Simulation summary

According to r2SCAN, a N atom occupying a F lattice site in rutile MgF2 (No. 136) (remark: the spin is unsure) has a unpaired electrons (charge +3) of 1, a unpaired electrons (charge +2) of 0.0, a unpaired electrons (charge +1) of 1, a unpaired electrons (charge 0) of 2, a unpaired electrons (charge -1) of 1 and a unpaired electrons (charge -2) of 0.0.